HSE06 run on wurtzite gallium nitride (space group #186), interstitial Ru atom (Ru_i), charge +1, spin 1/2, about Cs symmetry, nucleus: Ga with 4 N at 1.94 to 1.95 Å, 4.12 Å from the atom with the most spin, mean of 2 alike (remark: this charge is never the stable one) finished: ⁶⁹Ga nuclear quadrupole coupling eQV_zz/h = 9.81 MHz, η = 0.14, spin-up minus spin-down electron count in the atom's Voronoi cell = 0.002 electrons, s contribution to the site's PAW-sphere spin magnetisation = 0.001 electrons, l = 1 component of the spin population in the atom's PAW sphere = 0.001 electrons
DD-PBE0 on HSE06 geometries run on β-gallium(III) oxide (space group #12), Be atom occupying a Ga lattice site (BeGa), charge +1, spin 1, on the Ga site with 4 O at a mean 1.84 Å, about C1 symmetry, nucleus: Ga with 4 O at 1.81 to 1.93 Å, 3.37 Å from the atom with the most spin (remark: a lower, rearranged state exists) finished: ⁶⁹Ga nuclear quadrupole coupling eQV_zz/h = 31.3 MHz, spin-up minus spin-down electron count in the atom's Voronoi cell = -0.007 electrons